monoclinic HfO2 (space group P2_1/c), missing Hf atom complexed with a S-on-O substitution by HSE (remark: the host may rearrange around S_O–v_Hf(+4); S_O–v_Hf can rearrange into a lower defect; the host may rearrange around v_Hf(0)) => binding energy (positive if they attract) (S_O(+4) + v_Hf(0) → S_O–v_Hf(+4)) 8.79 eV